Calculated properties

Compound  Symmetry  Case  Functional  Remark  Result  expt.
SeSiY₂  R-3m  -  r2SCAN+rVV10  -  density of states N(E) averaged over approximately EF ± 0.2 eV 0.180 states/eV per atom; avg. Fermi velocity vF 5.131 10⁵ m/s  -
Au₄SnY  P4/mmm  -  PBEsol  -  volume 19.9 A^3/atom  -
Cs2PbCl6  P-3m1  (10-10) surface, 18.9 Å film  r2SCAN  -  E_vac − E_CBM 4.91 eV  -
Ga₂Sn₂Y₃  C2/m  -  PET-OMat-S (machine-learned potential)  -  volume 25.0 A^3/atom  -
HfMnSb₂  P-3m1  -  PET-OMat-S (machine-learned potential)  -  frequency of the lowest Γ-point optical mode (negative values denote imaginary frequencies) 128.6 1/cm  -
CdSe₅Sn₄  I4/mmm  (100) face, 8.4 Å film  SCAN+rVV10  doubtful: it includes the strain energy of another functional's geometry  surface energy per unit area 0.28 J m⁻²  -
La5NO2SeS3  Cm  -  PBEsol  -  theoretical electronic band gap 1.33 eV  -
La₂OSe₂  Cmc2₁  (100) face, 6.2 Å film  HSE06  -  average nearest-neighbour interatomic distance 2.515 angstrom; film thickness measured between the outermost atomic centers 5.851 angstrom; minimum distance between any two atoms 2.144 angstrom  -
IrTi₃  Immm  neutral Ti_{Ir}, 36-atom cell, Ti-rich  PET-OMat-S (machine-learned potential)  -  defect formation energy 0.29 eV  -
arsenopyrite-type AsFeTe  -  (010) face, 9.1 Å film  r2SCAN  -  surface energy per unit area 1.05 J m⁻²  -
V4C3  Cmmm  neutral C vacancy (site 1 of 2), 28-atom cell  r2SCAN  -  mean outward relaxation of the nearest neighbours around the defect 0.020 angstrom; maximum change in position of a host atom 0.078 angstrom  -
Rh₄SbZn₃  I4/mmm  (100) face, 10.8 Å film  HSE06  -  theoretical electronic band gap 0.00 eV  -
CoO₈Sr₄Ti  Cmmm  -  PBEsol  -  volume 12.8 A^3/atom  -
NbTi5C6  P2/m  neutral C vacancy (site 1 of 4), 24-atom cell, from the pure elements  TM  doubtful: it includes the strain energy of another functional's geometry  defect formation energy 1.15 eV  -
cubic perovskite BaO₃Zr  -  Co_{Zr}, 1 in 8  r2SCAN0  doubtful  theoretical maximum gap around the Fermi energy 2.796 eV; theoretical energy of the lowest unoccupied state relative to the highest occupied state 2.796 eV; total spin moment ms of the cell 5 Bohr magnetons; maximum local spin moment 3.523 Bohr magnetons  undoped BaO3Zr (cubic perovskite, Pm-3m): band gap 5.3 eV
CdHg₂Te₃  F222  (110) face, 6.0 Å film  r2SCAN  -  VBM depth below vacuum 5.41 eV  -
Sc5Co2Au  Fmmm  Ni substituting for Au, 1 in 4  HSE06  -  substitution energy 1.11 eV  -
Ta2CN  P-6m2  neutral N interstitial, 32-atom cell, from the pure elements  HSE06  doubtful: it includes the strain energy of another functional's geometry  defect formation energy -0.89 eV  -
ordered Rb₀.₂Na₀.₈I  C2/m  (110) face, 8.8 Å film  N12  -  VBM depth below vacuum 5.54 eV  -
Co₂Si₃W  P-4m2  neutral V_{W}, 24-atom cell  r2SCAN  -  mean outward relaxation of the nearest neighbours around the defect 0.008 angstrom; maximum change in position of a host atom 0.059 angstrom  -
Mg2CdZnTe4  R3m  (11-20) surface, 6.7 Å film  HSE06  -  E_vac − E_CBM 3.21 eV  -
Au₃Pt  Pmm2  Zn_{Pt}, 1 in 8  r2SCAN  -  a-axis length 2.851 angstrom; b-axis lattice constant 4.813 angstrom; c-axis lattice parameter 4.931 angstrom; mean dopant-site bond length (CN = 12) 2.858 angstrom; atomic volume change ΔΩ/Ω0 -0.138 %  -
ordered KO₃I₀.₅Cl₀.₅  Pm  -  mBJ  doubtful  harmonic mean of the directional hole effective masses 1.314 m0  -
scheelite-type CaMoO₄  I4₁/a  vanadium replacing Ca, 1 in 8  PBEsol  -  total spin moment ms of the cell 3 Bohr magnetons  -